First-principles data

crystal & system & method & remark & log10 of the reactive sticking coefficient at 300 °C, neglecting site blocking by the layer \\
\hline
the reaction Ru(cymene)(chd)* → Ru(cyclo[CH2CHCHCHCHCH])(cymene)* + H* on Ru(10-15) precovered with 5.9 NH per nm² & 1.69 nm² cell, chd: 1,3-cyclohexadiene, cymene: p-cymene & harmonic transition-state theory on RPBE//rev-vdW-DF2 & the layer rearranges into a higher form than its reference, and a lower one may exist; the search may have missed a lower arrangement of the layer; may be too fast, as any rise to the separated fragments isn't counted & -24.6 \\